Simulation summary

formula, space group, system, theory, remark, result
MgZr3Ir2NiAlGa, Pm, -, DFT (LDA), doubtful: it includes the strain energy of another functional's geometry, "E_mix (ref. MgZr3Ir2NiAl2 and MgZr3Ir2NiGa2, both Amm2) -0.724 meV atom⁻¹"
Mg6CoNiO8, P4/mmm, "neutral O vacancy (next to 6 Mg), 32-atom cell", PBEsol+DMFT, -, largest screened d-shell local moment in the paramagnetic phase 2.875 μB; largest instantaneous d-shell moment m_inst 2.897 μB
KLiCrO4, "I-4, #82", -, PBEsol+U, doubtful, hole effective mass (harmonic mean over directions) 5.804 m_0
SrMnTeO6, P312, "neutral H interstitial, 27-atom cell, from the pure elements", r2SCAN+rVV10, -, defect formation enthalpy ΔHf 0.54 eV
LaPtPd4, "Cmmm, #65", -, hybrid DFT (HSE06), -, N(E) within ~0.4 eV of EF 0.522 states/eV per atom
V2Se3, P21/m, "(010) surface, 9.8 Å film", PET-OMat-S (machine-learned potential), -, surface energy σ 0.53 J/m^2
CaSnTeO6, "P312, #149", -, MACE-MPA-0+D3(BJ) (machine-learned potential), -, min. optical phonon freq. at Γ (imag. as negative) 129.2 cm⁻¹
BaCaPb, "P4/nmm, #129", "(101) surface, 4.4 Å film", DFT (r2SCAN), -, CBM depth below vacuum 2.06 eV
Sr2Ti2O5, "P4/mmm, #123", "neutral oxygen vacancy (site 1 of 2), 36-atom cell", DFT (r2SCAN), -, N(E) within ~0.4 eV of EF 0.343 states/eV per atom
TiIrCoGe, "I-4m2, #119", -, hybrid DFT (HSE06), -, calculated energy gap between occupied and unoccupied states 0.000 eV
Zr3RhGa5, "P-62m, #189", "(10-10) surface, 22.9 Å film", hybrid DFT (HSE06), -, work function 3.59 eV
VMoO5, "P4/n, #85", "substitutional bromine impurity at the oxygen site (2-fold site), 1 in 20", DFT (PBEsol), -, "⟨dNN⟩ (dopant site, 2-fold coordination) 2.539 angstrom; relative change in volume per atom 9.816 %"
La2Ni2GeSi, P4mm, "Cu substituting for Si, 1 in 4", PET-MAD-S 1.6 (machine-learned potential), -, energy of substitution 1.65 eV
MgCu2, P63/mmc, "neutral Cu vacancy (site 1 of 2), 36-atom cell", DFT (PBEsol), -, N(E) within ~0.4 eV of EF 0.377 states/eV per atom
VMoN2, "P-6m2, #187", "(11-20) surface, 4.2 Å film", DFT (r2SCAN), -, average nearest-neighbor distance 1.994 angstrom; distance between the top and bottom atomic planes of the slab 2.624 angstrom; shortest interatomic distance 1.941 angstrom
In2GaP3, "R3, #146", "substitutional lead impurity at the indium site (site 2 of 2), 1 in 16", r2SCAN+rVV10, -, energy of substitution 1.86 eV
NbIr5Ga4, "P4/mmm, #123", "(110) surface, 8.3 Å film", r2SCAN+D3(BJ)+SOC, doubtful: it includes the strain energy of another functional's geometry, surface energy σ 2.37 J/m^2
Mg2Pd2Ag3Au9, "C2, #5", -, PET-OMat-S (machine-learned potential), -, ΔEf -0.26 eV/atom
Ag2In4BiSbTe4, "C222, #21", -, DFT (LDA), doubtful: it includes the strain energy of another functional's geometry, "E_mix (ref. AgIn2SbTe2 and AgIn2BiTe2, both I-4m2) 0.812 meV atom⁻¹"
CuAgSb2S4, "Pmn21, #31", -, PET-MAD-S 1.6 (machine-learned potential), -, volume 22.4 Å3/atom
Cs2CdPb, "Cmcm, #63", -, DFT (r2SCAN), -, calculated widest gap in the density of states around EF 0.450 eV; calculated energy gap between occupied and unoccupied states 0.450 eV
Y5AuCu4, P4/mmm, -, MACE-MPA-0 (machine-learned potential), -, bulk modulus B0 72 GPa
In3GaSe4, "R3m, #160", "substitutional bromine impurity at the selenium site (site 3 of 4), 1 in 16", SOGGA11, "doubtful: the moment doesn't fit the electron count, so bands are partly filled on this k-mesh", net spin magnetization integrated over the cell 0.556 μB; maximum local spin moment 0.050 μB
MnPdO4, P21/c, "Cu substituting for Pd, 1 in 6", hybrid DFT (HSE06), doubtful, calculated widest gap in the density of states around EF 0.810 eV; calculated energy gap between occupied and unoccupied states 0.000 eV; net spin magnetization integrated over the cell 1 μB; maximum local spin moment 2.887 μB